Task: estimate the HSE06 + Boltzmann transport with a constant mean free path result for PdCu4 (space group P42/m) (r2SCAN structure) (remark: the same calculation in r2SCAN missed its lab check).
Answer: apparent Hall density at T = 295 K based on the magnitude of the average R$_{H}$ 12.9 ×10²² cm⁻³ and Hall mobility μ$_{H}$ at 295 K per nanometer of mean free path 0.474 cm2/V·s

Task: estimate the r2SCAN+rVV10 result for TiF$_{4}$ on fluorinated monoclinic HfO$_{2}$($\bar{1}$11) with 18.3 F/nm² (adsorbed without dissociation, 0.76/nm²) (remark: not checked against measurements; the surface is metastable, as it has a lower form; a bond of the surface opens).
Answer: electronic adsorption energy ΔE$_{ads}$, exothermic negative -1.03 eV

Q: What does HISS give for interstitial H near the interfaces of ZrO$_{2}$ on an interfacial SiO$_{2}$ layer on Si(001) (1.0 Å into the Si from interface 1, the upper (001) face of Si against SiO2, bonded to 2 Si at charge +1, bonded to 1 Zr at charge -1, Fermi level at the VBM of Si, against H2 molecules) (remark: one site in one model; not checked against measurements)?
A: The formation energy, charge state +1 is 0.33 eV.

Q: What does HSE06 ΔSCF on r2SCAN geometries give for a pair made of a substitutional C atom and a substitutional N atom in diamond cubic Si (charge -1, atom: C with 3 Si at 1.86 to 1.87 Å, part of the defect) (remark: such values missed their lab check; one k-point can split like atoms by about 0.3 eV)?
A: The C 1s BE shift referenced to the carbon-on-silicon defect with charge 0 is -2.27 eV.

Q: What does ωB97M-V without VV10//ωB97X-D3(BJ) give for gaseous SnMe3(NEt2) (name: (diethylamido)trimethyltin) (remark: not checked against measurements)?
A: The orientationally averaged static electronic polarizability is 20.2 Å3.

Task: estimate the DLPNO-CCSD(T)/CBS//B3LYP-D4 plus ωB97M-V/SMD solvation result for the reaction SiHF$_{2}$(SiH$_{3}$) + H$_{2}$O$_{2}$ → H$_{2}$O + SiF$_{2}$(OH)(SiH$_{3}$) in aqueous solution (undissociated species, c = 1 mol/L, pure H2O as implicit solvent only) (remark: checked against only a few measurements).
Answer: Δ$_{r}$G(25 °C) -466.6 kJ mol⁻¹

Task: estimate the r2SCAN meta-GGA result for SnO$_{2}$ (tetragonal, P42/mnm) with 6.25% Nb occupancy of the Sn site (1.7×10²¹ cm⁻³) (without spin-orbit coupling, periodic arrangement of neutral dopant atoms, undoped bulk r2SCAN cell dimensions) (remark: the same calculation in HSE06 missed its lab check; dopant states pin the Fermi level, so the carrier count is an estimate).
Answer: c-axis electron conductivity mass of the pristine host under equivalent rigid-band n-type doping 0.273 mₑ and m$_{opt}$,⊥c (undoped host, RBA, matched electron concentration) 0.331 mₑ

Q: What does ωB97M-V/SMD//B3LYP-D4 give for the first saddle point on the reaction path for Ga–As bond rupture by H$_{2}$SO$_{4}$ in water-solvated Ga(OH)$_{2}$(H$_{2}$O)-AsH$_{2}$ (cluster model for GaAs) (3 further explicit waters, etchant at 1 mol/L, its parts already together, a path on which the metal first binds the new group; at this point: H transfer)?
A: The Wiberg bond index of the Ga–As bond to the leaving group is 0.82, the IAO atomic charge at the Ga centre is 1.13 e and the IAO charge on the leaving As is 0.14 e.